DFT results

According to DD-PBE0 on HSE06 geometries, substitutional Mn on the Si site in beta-Si₃N₄ (P6₃/m) (net charge -2, electron spin 5/2, roughly Cs local symmetry) has a total net spin on manganese atoms of 4.47 electrons, a total net spin on nitrogen atoms of 0.40 electrons and a total net spin on silicon atoms of 0.14 electrons. At the PBEsol on HSE06 geometries level, Mn on Si's site in diamond cubic Si (Fd-3m) (charge 0, spin 3/2, about C3v symmetry) (remark: may be spin-contaminated) shows a total net spin on manganese atoms of 3.45 electrons and a total net spin on silicon atoms of -0.45 electrons.